Simulation summary

We ran r2SCAN meta-GGA on the (100) surface of Co3P (P4/nmm) and found that its work function is 4.47 eV.
When a (10-12)-oriented surface of D88 pentatitanium trisilicide is calculated with r2SCAN meta-GGA, the work function is 4.08 eV. Experimentally, Ti5Si3 (P63/mcm) has a work function of 3.71 eV.
When a (0001)-oriented surface of V2CH (R-3m) is calculated with r2SCAN meta-GGA, the work function is 4.66 eV.
When a (10-14)-oriented surface of TbThSe2 (R-3m) is calculated with DFT (PBEsol), the work function is 2.66 eV.
When a (101)-oriented surface of KLiZnSbP (P4/nmm) is calculated with r2SCAN+rVV10, the work function is 2.61 eV.
When a (112)-oriented surface of Pt2AgCd (I4/mmm) is calculated with r2SCAN meta-GGA, the work function is 4.79 eV.
We ran r2SCAN+rVV10 on a (100)-oriented surface of ZnIn5O8 (F-43m) and found that its work function is 3.79 eV.
We ran r2SCAN meta-GGA on a (33-2)-oriented surface of Sc10Ti4N15 (C2/m) and found that its work function is 2.94 eV.